{"compound": "Sr2Mo2O5", "space_group": "C2/m", "method": "r²SCAN", "highest magnetic moment on any atom [μ_B]": 0.83, "saturation magnetization [T]": 0.00, "modulus of the electron spin polarization P(EF) [%]": 0.00}
{"compound": "lanthanum hafnium nitride (La₃Hf₄N₃)", "space_group": "R3̄m", "method": "r²SCAN", "remark": "the magnetic order is undecided", "highest magnetic moment on any atom [μ_B]": 0.20, "saturation magnetization [T]": 0.02, "modulus of the electron spin polarization P(EF) [%]": 1, "energy of the lowest non-ferromagnetic order relative to the ferromagnetic state [meV per magnetic atom]": 0.0}
{"compound": "ScAl3B4O12", "space_group": "C2", "method": "r²SCAN", "calculated band gap Eg [eV]": 5.5}
{"compound": "CaC₂As₂", "space_group": "Pm", "method": "r²SCAN", "V/N [Å³ per atom]": 18}
{"compound": "InAlO3", "space_group": "R3c", "method": "r²SCAN+rVV10", "heat of formation [eV per atom]": -2.6}
{"compound": "Sc3B", "space_group": "Pmmm", "method": "r²SCAN", "V/N [Å³ per atom]": 19}
{"compound": "LiNbO3-type FeScO3", "space_group": "R3c", "method": "r²SCAN", "calculated band gap Eg [eV]": 2.1}
{"compound": "Cu2B2O5", "space_group": "P-1", "method": "r²SCAN+U", "bulk modulus [GPa]": 102}
{"compound": "rhodium fluoride (Rh₃F₄)", "space_group": "P3", "method": "r²SCAN", "V/N [Å³ per atom]": 12}
{"compound": "CrAuAl2", "space_group": "Cmmm", "method": "r²SCAN", "calculated band gap Eg [eV]": 0.0}
{"compound": "AcSbS₃", "space_group": "P2₁", "system": "spin-unpolarized", "method": "r²SCAN+rVV10", "V/N [Å³ per atom]": 26}
{"compound": "yttrium beryllium silicide (Y₂BeSi₂)", "space_group": "C2/m", "method": "r²SCAN", "heat of formation [eV per atom]": -0.7}
{"compound": "A15 Nb", "system": "spin-unpolarized", "method": "r²SCAN", "calculated band gap Eg [eV]": 0.0, "expt.": "Nb (Im-3m): band gap = 0 eV (a metal, no gap)"}
{"compound": "Co-Rh-Pt compound Co₆RhPt", "space_group": "Fm3̄m", "method": "r²SCAN", "mass density [g/cm³]": 11.22, "E_coh per atom [eV per atom]": 4.97, "D(EF) [per eV per atom]": 0.687}
{"compound": "lanthanum manganese aluminum nitride (LaMn₃AlN₄)", "space_group": "P4₂/m", "method": "r²SCAN", "highest magnetic moment on any atom [μ_B]": 3.43, "saturation magnetization [T]": 0.00, "modulus of the electron spin polarization P(EF) [%]": 0.00, "energy of the lowest non-ferromagnetic order relative to the ferromagnetic state [meV per magnetic atom]": -340}
{"compound": "SrC3", "space_group": "Pm", "method": "r²SCAN+rVV10", "V/N [Å³ per atom]": 16}